Within r2SCAN, monoclinic β-Ga2O3 (C2/m) with 1.67% of the Ga atoms replaced by La (6.3×10²⁰ cm⁻³) (periodic array of neutral dopants, site beside 6 O, at the undoped r2SCAN lattice, no spin-orbit coupling) (remark: the same calculation in HSE06 missed its lab check; other states lie between the host-like edges) is found to have a calculated doping-induced band gap change between the host-like band edges of 0.072 eV.